DFT results

AgRh in P$\bar{3}$m1 / r²SCAN / basal-plane ρ$_e$-ph at 300 K 10.71 μΩ cm / e-ph resistivity at 300 K (I ∥ c) 13.21 μΩ cm / λ$_{ep}$ 0.270 / electronic mean free path at T = 300 K 8.373 nm